DFT results

At the transition-state theory on HSE06-D3(BJ)//r2SCAN+rVV10 level, the reaction N-H* + RuO4 → N-RuO3(OH)* on α-cristobalite SiO2(101) with 4.9 NH2 per nm² (1.63 nm² cell, gas at 10 Pa) (remark: r2SCAN+rVV10 missed its lab check on sticking probabilities; its electronic state is in doubt; the product can fall back, so it assumes a further step that takes 1 s; the slab has a lower form; the surface is metastable, as it has a lower form) shows a lg(r$_{net}$ / s⁻¹) per site, competing pathways excluded, T = 150 °C of -18.1, a lg(r$_{net}$ / s⁻¹) per site, competing pathways excluded, T = 250 °C of -17.1, a lg(r$_{net}$ / s⁻¹) per site, competing pathways excluded, T = 350 °C of -16.4 and a lg(r$_{net}$ / s⁻¹) per site, competing pathways excluded, T = 450 °C of -15.9. At the transition-state theory on rev-vdW-DF2//r2SCAN+rVV10 level, the reaction [C2H3O2]* + Ru(dmpd)2 → dmpd* + [C2H3O2]Ru(dmpd)* (Ru(dmpd)2 = bis(2,4-dimethylpentadienyl)ruthenium) at a full inhibitor layer of acetic acid (bound by AcOH → C2H3O2* + ½ H2; 7.6 per nm²) on bare Ru(0001) (1.57 nm² cell, gas at 10 Pa) (remark: not checked against measurements; a surface atom is drawn up, over an unknown barrier; from a constrained structure, not a true saddle; its electronic state is in doubt; the final products' energy is unknown; with estimated vibrations) shows a lg(r$_{net}$ / s⁻¹) per site, competing pathways excluded, T = 150 °C of -97.3, a lg(r$_{net}$ / s⁻¹) per site, competing pathways excluded, T = 250 °C of -79.3 and a lg(r$_{net}$ / s⁻¹) per site, competing pathways excluded, T = 350 °C of -66.9. According to transition-state theory on r2SCAN+rVV10, the reaction N-H* + MoCl5 → N-MoCl4* + HCl at a full inhibitor layer of acetylacetone (enol) (bound by Hacac + NH2* → C5H7O2* + NH3; 3.4 per nm²) on amorphous Si3N4 with 4.3 NH2 and 4.3 NH per nm² (1.16 nm² cell, gas at 10 Pa) (remark: not checked against measurements; from a constrained structure, not a true saddle; its edge-sharing tetrahedra may be unusually reactive; one patch of a glass that a learned potential made; the final products' energy is unknown; the slab has a lower form; with estimated vibrations) has a lg(r$_{net}$ / s⁻¹) per site, competing pathways excluded, T = 250 °C of -48.9, a lg(r$_{net}$ / s⁻¹) per site, competing pathways excluded, T = 400 °C of -38.4 and a lg(r$_{net}$ / s⁻¹) per site, competing pathways excluded, T = 550 °C of -31.8. At the transition-state theory on ωB97M-V//r2SCAN+rVV10 level, the reaction O-[C3H7Cl2Si]* + Hf(NMe2)4 → O-Hf(NMe2)3* + [C3H7Cl2Si]NMe2* (Hf(NMe2)4 = tetrakis(dimethylamido)hafnium) at a full inhibitor layer of trichloro(propyl)silane (bound by Si(nPr)Cl3 + H* → SiC3H7Cl2* + HCl; 2.5 per nm²), less one molecule per cell, on a-HfO$_2$ slab with 6.7 surface OH per nm² (at a gas pressure of 10 Pa, in a 1.19 nm² simulation cell) (remark: not checked against measurements; a by-product's leaving isn't counted; a higher saddle may lie on the way; an unconfirmed saddle; one patch of a glass that a learned potential made; the product can fall back, so it assumes a further step that takes 1 s; with estimated vibrations) shows a lg(r$_{net}$ / s⁻¹) per site, competing pathways excluded, T = 150 °C of -9.5, a lg(r$_{net}$ / s⁻¹) per site, competing pathways excluded, T = 250 °C of -11.7 and a lg(r$_{net}$ / s⁻¹) per site, competing pathways excluded, T = 350 °C of -13.1. At the transition-state theory on rev-vdW-DF2//r2SCAN+rVV10 level, the reaction F* + MoOCl4 → Cl* + MoOFCl3 on a-Al$_2$O$_3$ with 7.2 F/nm² (at a gas pressure of 10 Pa, in a 1.11 nm² simulation cell) (remark: this method missed its lab check on sticking probabilities; a lower path may exist; includes a rearrangement of the surface; one patch of a glass that a learned potential made; the slab has a lower form) shows a lg(r$_{net}$ / s⁻¹) per site, competing pathways excluded, T = 150 °C of -2.5, a lg(r$_{net}$ / s⁻¹) per site, competing pathways excluded, T = 250 °C of -2.4, a lg(r$_{net}$ / s⁻¹) per site, competing pathways excluded, T = 350 °C of -2.2 and a lg(r$_{net}$ / s⁻¹) per site, competing pathways excluded, T = 450 °C of -2.1.